Calculated properties

## amorphous Ni59Nb28Si13
r²SCAN results
remark: a learned potential made the glass; the density missed its lab check
elastic modulus (E): 131.522 GPa
mean coordination by solid-angle shells: 12.167
mean bond length by solid-angle shells: 2.618 Å

## amorphous Fe0.77P0.16C0.07
r²SCAN results
remark: a learned potential made the glass
elastic modulus (E): 134.530 GPa